{"formula": "freestanding (110)-oriented monoclinic Hf0.5Zr0.5O2 (P21/c) thin film with a thickness of 8 cation layers", "case": "38 Å² in-plane cell with alternate Hf and Zr layers, 1 O replaced by 1 × 2 Cl at each of the two surfaces", "xc": "r2SCAN+rVV10", "remark": "not checked against measurements", "effective coordination number CN_eff for cation plane 7, starting from the termination with the higher vacuum level": 6.7, "effective coordination number CN_eff for cation plane 8, starting from the termination with the higher vacuum level": 5.8}